Calculated properties

BaIn2 (P6/mmm) | PET-OMAD-S (machine-learned potential) (remark: without LO-TO splitting) | ω_max(Γ) 142 cm^-1
PdPtIr2 (P4/mmm, No. 123) | DFT (PBEsol) (remark: without LO-TO splitting) | ω_max(Γ) 208 cm^-1
Co8Ti (I4/mmm, No. 139) | MEAM (force field) (remark: without LO-TO splitting) | ω_max(Γ) 291 cm^-1
Ni4TiMg (F-43m, No. 216) | SevenNet-l3i5 (machine-learned potential) (remark: without LO-TO splitting) | ω_max(Γ) 350 cm^-1
Hg7O3Cl2 (Pbcm, No. 57), (001) biaxial strain, ε∥ = +2%, ε⊥ = 0 | r2SCAN meta-GGA (remark: without LO-TO splitting) | ω_max(Γ) 543 cm^-1
In4HgPd (P4/mmm, No. 123) | DFT (PBEsol) (remark: without LO-TO splitting) | ω_max(Γ) 161 cm^-1
HgCd7SeTe7 (R3m, No. 160) | SevenNet-0 (machine-learned potential) (remark: without LO-TO splitting) | ω_max(Γ) 162 cm^-1
Sn5Ba (P6/mmm, No. 191) | MACE-MPA-0 (machine-learned potential) (remark: without LO-TO splitting) | ω_max(Γ) 125 cm^-1
Zn2Pt2Sc (P4/mmm, No. 123) | DFT (PBEsol) (remark: without LO-TO splitting) | ω_max(Γ) 240 cm^-1
NiCo2Fe (I-4m2, No. 119) | DFT (PBEsol) (remark: without LO-TO splitting) | ω_max(Γ) 289 cm^-1
HfNbC2 (P4/mmm) | MACE-MPA-0 (machine-learned potential) (remark: without LO-TO splitting) | ω_max(Γ) 589 cm^-1
MgAuSb (F-43m), +2% biaxial strain in the (001) plane, other dimensions held | PET-OMAD-S (machine-learned potential) (remark: without LO-TO splitting) | ω_max(Γ) 186 cm^-1
MoCrO3 (R-3c, No. 167) | PET-OMat-S (machine-learned potential) (remark: without LO-TO splitting) | ω_max(Γ) 528 cm^-1
cubic K2TeCl6 | DFT (PBEsol) (remark: without LO-TO splitting) | ω_max(Γ) 294 cm^-1 [experiment: K2TeCl6 (phase not stated): highest zone-centre phonon 301 cm⁻¹ (Raman-active A1g Te-Cl stretch, IR and Raman)]
Ta3Co4Ge4 (Immm) | PET-OMat-S (machine-learned potential) (remark: without LO-TO splitting) | ω_max(Γ) 324 cm^-1
AlCuCo (P3m1, No. 156) | r2SCAN meta-GGA (remark: without LO-TO splitting) | ω_max(Γ) 362 cm^-1
Co5Ni2RhRu2 (R-3m, No. 166) | SevenNet-l3i5 (machine-learned potential) (remark: without LO-TO splitting) | ω_max(Γ) 251 cm^-1
SnZn2Ni3 (P-3m1, No. 164) | PET-OMat-S (machine-learned potential) (remark: without LO-TO splitting) | ω_max(Γ) 220 cm^-1
SrCaZr3O8 (Cm) | MACE-MPA-0 (machine-learned potential) (remark: without LO-TO splitting) | ω_max(Γ) 599 cm^-1
In4BP5 (R3m) | PET-OMAD-S (machine-learned potential) (remark: without LO-TO splitting) | ω_max(Γ) 695 cm^-1
HfSiSe (P4/nmm, No. 129), (100) biaxial strain, ε∥ = +2%, ε⊥ = 0 | PET-OMat-S (machine-learned potential) (remark: without LO-TO splitting) | ω_max(Γ) 325 cm^-1
MnNdOTe2 (C2/m, No. 12) | PET-OMat-S (machine-learned potential) (remark: without LO-TO splitting) | ω_max(Γ) 390 cm^-1
Ni5Co3Ge4 (P3m1, No. 156) | SevenNet-l3i5 (machine-learned potential) (remark: without LO-TO splitting) | ω_max(Γ) 290 cm^-1
Sr12Ag2AlIn (Cmmm) | MACE-MPA-0 (machine-learned potential) (remark: without LO-TO splitting) | ω_max(Γ) 159 cm^-1